* L11 CoPt(10-10) surface (space group #166), thickness t = 5.4 Å: DFT-PBEsol E_surf 2.29 J/m2
* MgZn3O4 (magnesium zinc oxide) (space group #166), (11-20) surface plane, thickness t = 6.1 Å: PET-OMAD-S (machine-learned potential) E_surf 1.66 J/m2